parallel-plate capacitor of wurtzite-type Al0.67Sc0.33N(0001) with both Pt(111) plates grounded, 8 cation planes thick, ordered alloy with zigzag chains of the rarer cation, fcc Pt strained to fit the film, abrupt single-domain model, with W in place of the metal of the electrode's first plane at its top interface, at the bottom electrode / LDA on r2SCAN+rVV10 geometries (remark: the same calculation in r2SCAN+rVV10 missed its lab check; an electrode reconstructed; includes any change in the interface's bonding) / change in the electron barrier on polarization switching (pointing away from the electrode minus toward it) -0.43 eV